First-principles data

crystal & space group & system & method & remark & Voronoi atomic spin population ρ [electrons] \\
\hline
c-Si & - & substitutional Cd dopant, charge -1, spin 1/2, about Cs symmetry, nucleus: Si with 3 Si at 2.32 to 2.35 Å and 1 Cd at 2.49 Å, 4.07 Å from the atom with the most spin, mean of 2 alike & PBEsol on HSE06 geometries & sensitive to the k-mesh & 0.041 \\
3C-SiC & F-43m & vacancy of C, 3C polytype, charge +1, spin 1/2, about Cs symmetry, nucleus: Si with 4 C at 1.88 to 1.89 Å, 5.44 Å from the atom with the most spin, mean of 4 alike & DD-PBE0 on HSE06 geometries & - & 0.008 \\